compound, system, method, remark, "log10 D (cm²/s) at 100 °C, EF at the CBM, with trapping in charge state 0", "log10 D (cm²/s) at 200 °C, EF at the CBM, with trapping in charge state 0", "log10 D (cm²/s) at 300 °C, EF at the CBM, with trapping in charge state 0", "log10 D (cm²/s) at 400 °C, EF at the CBM, with trapping in charge state 0"
an O vacancy in amorphous InGaZnO4 of low density (5.24 g/cm³), 168-atom sample no. 3, HSE06 + transition-state theory with r²SCAN prefactors, a learned potential made the glass; not checked against measurements; corrected for the glass's own relaxation, -24.1, -18.8, -15.3, -13.0